rhombohedral BaCuAs2 (barium copper arsenide) (R-3m)
functional: r2SCAN+SOC
volume: 23.8 Å^3/atom

Ca3Cd (Pm-3m)
functional: r²SCAN
volume: 34.1 Å^3/atom